crystal, system, method, remark, activation barrier from the separately adsorbed reactants [eV]
the reaction MoO2Br2* + Si* → MoO2Br* + SiBr* on Mo(110) precovered with 10.7 Si per nm², 1.12 nm² cell, optB88-vdW//rev-vdW-DF2, "the same calculation in rev-vdW-DF2 missed its lab check on clean surfaces' barriers; an adsorbed state may be short-lived; the surface itself rearranges; only an estimate, as no saddle converged", 0.36
surface reaction CH3C(O)NCH(ads) + O(ads) → CH3C(O)NC(ads) + OH(ads) on Ru(10-15), -, RPBE//rev-vdW-DF2, -, 1.53